r2SCAN+U gives C2 Co2 O7 in C2 a formation energy of -1.23 eV per atom.
r2SCAN+rVV10 predicts that Be1 Rb4 Sb2 in R3̄m has a nearest neighbours (Be–Sb) of 2.27 Å, a nearest neighbours (Rb–Sb) of 3.66 Å and a nearest neighbours (Rb–Be) of 3.68 Å.
r2SCAN+rVV10 gives Al2 Ba1 S4 in I422 a volume of 25.2 Å³ per atom.
r2SCAN predicts that Zr4AgZn3 in P4/mmm (remark: metallic, and in good metals electrons carry most of the heat) has a bulk over shear modulus of 4.55, a longitudinal sound speed of 4.46 km/s, a transverse sound speed of 1.84 km/s, a mean sound speed of 2.08 km/s, a Debye temperature of 233 K and a minimum lattice thermal conductivity of 0.64 W/(m K).
r2SCAN+rVV10 predicts that C₁₂H₁₄Cl₄CuF₂N₂ in P2₁/c has a nearest neighbours (N–H) of 1.04 Å, a nearest neighbours (H–C) of 1.08 Å, a nearest neighbours (C–F) of 1.35 Å, a nearest neighbours (C–C) of 1.38 Å, a nearest neighbours (H–Cl) of 2.19 Å and a nearest neighbours (Cu–Cl) of 2.30 Å.
r2SCAN shifted to the HSE06 gap gives antifluorite Mg₂Sn in Fm3̄m a direct absorption at 589 nm of 21 per μm and an efficiency of an ideal solar cell 0.5 μm thick by direct absorption of 0.1 %.
r2SCAN predicts that In1 Nb1 Rh1 in Immm has an absorption of a small sphere in water (400 to 700 nm) of 12 μm²/μm³ and an absorption of a small sphere in water (700 to 1350 nm) of 3.4 μm²/μm³.
r2SCAN gives Pt1 Sc4 in I4/m a largest spin moment within a sphere of 0.20 μB.